Compound, Space group, System, Method, Result
Au1 Ga1 Zn4, P4/mmm, "Ge substitutional on Ga (Ge_{Ga}), 1 in every 4 substituted", rev-vdW-DF2, D(E) averaged from about 0.4 eV below to about 0.4 eV above EF 0.250 states/eV per atom
C1 Sc2, P-3m1, "Sb substitutional on Sc (Sb_{Sc}), 1 in every 18 substituted", DFT (PBEsol), D(E) averaged from about 0.4 eV below to about 0.4 eV above EF 0.784 states/eV per atom
Ag7 Ba3 Pd2, R-3m, -, HSE06 hybrid DFT, D(E) averaged from about 0.4 eV below to about 0.4 eV above EF 0.393 states/eV per atom
Al4 Co1 Rh1 Ru2, R3m, "Cu substitutional on Ru (Cu_{Ru}) (8-fold site), 1 in every 8 substituted", DFT (PBEsol), D(E) averaged from about 0.4 eV below to about 0.4 eV above EF 0.413 states/eV per atom; spin polarization near EF -2.37 %; largest single-site spin moment (m_max) 0.234 μ_B
TaMnIr2, P4/mmm, "Au substituting for Ir, 1 in 16", r2SCAN meta-GGA, D(E) averaged from about 0.4 eV below to about 0.4 eV above EF 0.560 states/eV per atom; spin polarization near EF -30.05 %; total spin moment per cell 28.12 μ_B; largest single-site spin moment (m_max) 3.696 μ_B
Fe4PtPd2Ni3, P4mm, "Co substituting for Fe (site 4 of 4), 12.5% Co", DFT (PBEsol), D(E) averaged from about 0.4 eV below to about 0.4 eV above EF 0.946 states/eV per atom; spin polarization near EF -44.83 %; total spin moment per cell 26.5 μ_B; largest single-site spin moment (m_max) 2.826 μ_B
Sn2Si3, Cm, "neutral H interstitial, 30-atom cell", DFT-LDA, D(E) averaged from about 0.4 eV below to about 0.4 eV above EF 0.147 states/eV per atom
Cu14 Ga1 In1, P4/mmm, "neutral In-on-Cu antisite defect (In_{Cu}) (site 1 of 5), supercell of 32 atoms", WC, D(E) averaged from about 0.4 eV below to about 0.4 eV above EF 0.282 states/eV per atom
Hf3N, P6322, "Zr substituting for Hf, 1 in 18", DFT (PBEsol), D(E) averaged from about 0.4 eV below to about 0.4 eV above EF 0.558 states/eV per atom
Pd1 Pt1 Sn1, P31m, -, GAM, D(E) averaged from about 0.4 eV below to about 0.4 eV above EF 0.248 states/eV per atom
AlB2-type YSi2, -, -, DFT-LDA, D(E) averaged from about 0.4 eV below to about 0.4 eV above EF 0.534 states/eV per atom
In1 Ir4 Ti3, P4/mmm, -, HSE12s, D(E) averaged from about 0.4 eV below to about 0.4 eV above EF 0.383 states/eV per atom
Th2Fe17H3, R-3m, "Hf substituting for Th, 1 in 4", DFT (PBEsol), D(E) averaged from about 0.4 eV below to about 0.4 eV above EF 1.228 states/eV per atom; spin polarization near EF 1.43 %; total spin moment per cell 50.62 μ_B; largest single-site spin moment (m_max) 2.247 μ_B
Au1 Zn4 Zr1, P6/mmm, "Ti substitutional on Zr (Ti_{Zr}), 1 in every 6 substituted", HSE06 hybrid DFT, D(E) averaged from about 0.4 eV below to about 0.4 eV above EF 0.338 states/eV per atom
Pt5 Rh3, C2, "neutral Rh-on-Pt antisite defect (Rh_{Pt}) (next to 4 Pt and 8 Rh), supercell of 32 atoms", r2SCAN+SOC, D(E) averaged from about 0.4 eV below to about 0.4 eV above EF 1.462 states/eV per atom
Ag1 Au3 Hg3 Mg2, Cm, -, r2SCAN meta-GGA, D(E) averaged from about 0.4 eV below to about 0.4 eV above EF 0.244 states/eV per atom